Computed values

a t-Hf<sub>0.5</sub>Zr<sub>0.5</sub>O<sub>2</sub> (001) slab in vacuum (P42/nmc, 6 cation layers) (indexed on a 3.6 × 3.6 × 5.2 Å cell, Hf and Zr in alternate planes, with 1 × (3 O replaced by 2 N) on each face per 26 Å² cell) was studied in PBEsol on r²SCAN+rVV10 geometries (remark: not checked against measurements; the film left that phase as it relaxed, and what it became depends on the search), where its excess energy normalised to surface area, averaged over both sides, taking the crystal and free NH<sub>3</sub> and H<sub>2</sub>O at 0 K as zero equals 4.314 J/m2, its formation energy relative to bulk monoclinic P21/c and gas-phase NH<sub>3</sub> and H<sub>2</sub>O at 0 K equals 1257.1 meV per cation, its total energy change from the clean film per replacement of 3 O by 2 N, with NH<sub>3</sub> uptake and H<sub>2</sub>O release (exothermic if negative) equals 4.671 eV and its absolute vacuum-level difference between the two surfaces equals 0.00 eV. a free-standing HfO<sub>2</sub> slab (parent phase: polar orthorhombic Pca21, orientation: (011), cation layers: 12) (polar c axis, bare surfaces) was studied in r²SCAN on r²SCAN+rVV10 geometries (remark: not checked against measurements; includes the effect of the field from its faces' net charge; it may have no barrier to the lower form; only metastable), where its slab energy in excess of the bulk crystal divided by the total area of both surfaces equals 2.126 J/m2 and its excess energy over the monoclinic bulk crystal (space group P21/c) equals 472.4 meV per cation.